NaMg2CoH8 (#164) by r2SCAN -> energy separation ΔE to the next valence band 1.07 eV
NaPtIO6 (#163) by r2SCAN -> energy separation ΔE to the next valence band 0.00 eV
C6H4BrClO (#14) by r²SCAN+rVV10 -> energy separation ΔE to the next valence band 0.00 eV
Sr3AlO4F (#140) by r2SCAN -> energy separation ΔE to the next valence band 0.00 eV